DFT results

## MoSn₂ (space group P6₂22)
HSEsol results
remark: doubtful: the step to a band edge, which was taken from another method's bands, may not hold here
computed band gap: 0.75 eV

## MnCo₃Pt₂Ni₂ (space group C2/m)
GGA-PBEsol results
remark: doubtful
energy of mixing from Co2PtNi and Mn2PtNi in the Cmmm structure: -23.23 meV/atom

## CuPt-ordered Ga₀.₅Al₀.₅As (space group R3m), point defect Ge(Ga), 1 in every 7 substituted
GGA-PBEsol results
substitution energy: 1.35 eV

## WNb (space group Cmmm), (100) surface, 11.2-Å-thick slab
DFT-LDA results
density of states within about 0.2 eV of the Fermi level: 1.165 states/eV per atom

## PbSiN2 (space group P3m1), sheet, 1 layer
PET-OMat-S+D3(BJ) (machine-learned potential) results
cleavage energy: 0.44 J/m²

## ordered W₀.₅Mo₀.₅Se₂ (space group Pmma)
optB88-vdW results
remark: doubtful: it includes the strain energy of another functional's geometry
formation energy: -0.54 eV per atom

## Sb₂Se₂Te (space group R3̄m), nanosheet, N = 3 layers
r²SCAN+rVV10 results
electron affinity: 4.63 eV

## cubic strontium fluoride (space group Fm3̄m), (111) surface, 6.8-Å-thick slab
rSCAN results
electron affinity: 1.10 eV

## L12 Ni₃Fe
GGA-PBEsol results
computed band gap: 0.00 eV

## zinc-blende CdS (space group F-43m), (110) surface, 8.4 Å film
rSCAN results
remark: doubtful: it includes the strain energy of another functional's geometry
surface energy: 0.44 J/m²

## ordered In₀.₅Ga₀.₅Se₀.₅Te₀.₅ (space group R3m), nanosheet, N = 2 layers
r2SCAN meta-GGA results
remark: doubtful
ionization potential: 5.88 eV

## L12 Fe₃Ni (space group Pm3̄m), (111) surface, 6.1-Å-thick slab
GGA-PBEsol results
mean distance to the nearest neighbour: 2.454 Å
distance between the film's outermost nuclei: 4.161 Å
shortest distance between two atoms: 2.445 Å

## α-sodium aluminate, neutral point defect V(Al), +1.2% biaxial epitaxial strain on (0001) (ordered-phase indexing), 28-atom simulation cell, elemental phases as reference
GGA-PBE results
formation energy: 11.23 eV

## YScNb₂O₈ (space group P2)
SevenNet-0 (machine-learned potential) results
elastic Debye temperature: 411.7 K

## indium bismuthide (space group P4/nmm), (100) surface, 14.7-Å-thick slab
WC results
remark: doubtful
density of states within about 0.2 eV of the Fermi level: 0.522 states/eV per atom

## ordered Zr₀.₅Ti₀.₅N (space group P4/mmm), (110) surface, 4.4-Å-thick slab
GGA-PBEsol results
work function: 2.56 eV

## FeCo₂, (0001)-oriented film, approx. thickness: 12 Å, orientation: {111} (parent cubic basis), substitution: Pt for outermost Co
GGA-PBE results
remark: doubtful
net magnetic moment: 1.51 μB per atom

## HfZrO4 (space group P21)
GGA-PBE results
remark: doubtful
hole mass (harmonic mean over directions): 2.452 m_e

## In3Ga2AlP6 (space group P3m1), Ge substituting for P (site 3 of 6), 16.7% Ge
GGA-PBEsol results
lattice constant a: 3.982 Å
lattice constant c: 20.20 Å
mean distance from the doped site to its 4 nearest neighbours: 2.642 Å
change in volume per atom: 1.615 %

## ordered GeS₀.₅Te₀.₅ (space group Pm)
GGA-PBEsol results
lattice constant a: 4.176 Å
lattice constant b: 3.964 Å
lattice constant c: 5.820 Å

## zinc-blende ZnSe (space group F-43m), (110) surface, 10.0 Å film
DFT-LDA results
computed smallest direct gap: 1.633 eV
lab value: bulk ZnSe (sphalerite, F-43m): band gap 2.58 eV (at Γ)

## ZnNiTe2 (space group P-3m1)
GGA-PBEsol results
volume: 20.1 Å³ per atom

## lithium hexafluorophosphate (space group R3̄), neutral point defect V(F), biaxially strained by +3% in the (0001) plane (ordered-cell indices), supercell of 32 atoms
MS2 results
net spin moment of the cell: 1 μB
largest spin moment on one atom: 0.304 μB

## ordered SnS₁.₇₅Se₀.₂₅ (space group R3m), neutral point defect S(Sn) (next to 5 S and 1 Se), 24 atoms/cell
GGA-PBEsol results
computed widest gap near the Fermi level: 0.830 eV
computed gap between filled and empty levels: 0.830 eV

## ordered ZnSi₀.₇₅Ge₀.₂₅N₂ (space group P1), point defect C(N) (site 6 of 8), 1 in every 16 substituted
GGA-PBEsol results
net spin moment of the cell: 0.999 μB
largest spin moment on one atom: 0.276 μB

## NaCuSe (space group P4/nmm), (100) surface, 10.1-Å-thick slab
HSE06 hybrid DFT results
computed band gap: 1.11 eV

## NiAs-type SnCu, (101̄0) surface, 14.2-Å-thick slab
GGA-PBE results
work function: 4.24 eV

## Ge4Te3Se (space group R3m)
PET-OMAD-S (machine-learned potential) results
shear modulus (Hill average): 25.26 GPa
Young's modulus (Hill average): 62.66 GPa
elastic constant C11: 82.36 GPa
elastic constant C12: 21.20 GPa
elastic constant C13: 29.87 GPa
elastic constant C33: 45.72 GPa

## ordered Hf₀.₆Zr₀.₄N (space group C2/m), point defect O(N) (site 3 of 3), 20% O doping
PW91 results
density of states within about 0.4 eV of the Fermi level: 0.331 states/eV per atom

## Si₃CGe₂ (space group Imm2)
GGA-PBEsol results
volume: 16.9 Å³ per atom

## CrSnO₄ (space group Cmmm), (100) surface, 9.8-Å-thick slab
PBEsol+U results
work function: 7.40 eV

## B20 cobalt monosilicide (space group P2₁3), (001) surface, 8.8-Å-thick slab
GGA-PBEsol results
surface energy: 2.24 J/m²